Calculated properties

Formula, System, Functional, Remark, Forward reaction barrier [eV], Reverse activation energy [eV], E_FS − E_IS [eV]
"near-interfacial V_O in an amorphous HfO2/SiO2 bilayer, both layers amorphous", "0.3 Å into the amorphous HfO2 from interface 1, total charge +2, reaction: H in the O vacancy + H on a nearby anion → the vacancy + H2", r2SCAN, one path at one site in one model; may include a change elsewhere in the stack; not checked against measurements, 2.00, 1.64, 0.37